First-principles data

Crystal; Functional; Remark; Result
breakdown of Al(CH3)3F already adsorbed on molybdenum (321) into Al(CH3)2F* and CH3*; harmonic transition-state theory on optB88-vdW//rev-vdW-DF2; "the same calculation in rev-vdW-DF2 missed its lab check on barriers; the barrier may be far too high, as the path may not begin at the reactant's lowest pose; the path may not begin at the reactant's pose"; log10(k_rev/s⁻¹) at 300 °C, per site at unit coverages 0.3
SiCl3N(CH3)2* → N(CH3)2* + SiCl3* on Si-terminated C54-TiSi2(111); harmonic transition-state theory on RPBE//rev-vdW-DF2; only an estimate, as no saddle converged; "log10(k_rev/s⁻¹) at 300 °C, per site at unit coverages -3.2; log10 of the reactive uptake coefficient per gas-surface collision at T = 300 °C -23.3"
the reaction HCOOH* + F* → HCOO* + HF* on Ru(0001); harmonic transition-state theory on r2SCAN+rVV10//rev-vdW-DF2; the same calculation in rev-vdW-DF2 missed its lab check on barriers; log10(k_rev/s⁻¹) at 300 °C, per site at unit coverages 9.7
*SiClCH3 → *CH3 + *SiCl on the Si-terminated (112) facet of tetragonal-phase MoSi2; harmonic transition-state theory on RPBE//rev-vdW-DF2; the surface itself rearranges; log10(k_rev/s⁻¹) at 300 °C, per site at unit coverages -1.0